According to EAM (force field), hexagonal FeCoPt (space group P6₃/mmc, no. 194) (at a pressure of 4.5 GPa) has a V/N of 11.6 Å3/atom. At the DFT-r2SCAN level, Mo2Co3Al (space group Cmmm) (at 6 GPa) shows a V/N of 12.0 Å3/atom. According to MEAM (force field), monoclinic NiCu₉ (space group Cm, no. 8) ([001] axis strained uniaxially by -2%) has a V/N of 11.7 Å3/atom. According to MACE-MPA-0 (machine-learned potential), tetragonal PbZnTe₂ (space group P4/mmm, no. 123) has a V/N of 30.5 Å3/atom. At the DFT-PBEsol level, SrO4 (space group C2/c) shows a V/N of 12.2 Å3/atom. At the DFT-HSE06 level, trigonal TlNiAlF₆ (space group P312, no. 149) (biaxially strained by +3.6% in the (0001) plane) shows a V/N of 16.4 Å3/atom. According to DFT-r2SCAN, monoclinic Mg₃Sn₃Se₂Te₄ (space group C2/m, no. 12) ([001] axis strained uniaxially by +2%) has a V/N of 28.4 Å3/atom. At the DFT-HSE06 level, orthorhombic Co₅Fe (space group Cmmm, no. 65) shows a V/N of 11.6 Å3/atom. According to r²SCAN+rVV10, tetragonal Ag₂Cu₅ (space group I4/mmm, no. 139) has a V/N of 12.9 Å3/atom. According to PET-OMat-S (machine-learned potential), trigonal Ce₂AgAuSi₂ (space group P3m1, no. 156) ([11̄00] axis strained uniaxially by -3%) (remark: doubtful) has a V/N of 22.0 Å3/atom. According to SevenNet-l3i5 (machine-learned potential), cubic CoRu₂Sb (space group Fm3̄m, no. 225) (biaxially strained by +3% in the (111) plane) has a V/N of 15.2 Å3/atom. At the DFT-PBEsol level, Mg2Hg5STe6 (space group Cm) (remark: doubtful: two programs disagree under PBEsol) shows a V/N of 32.7 Å3/atom.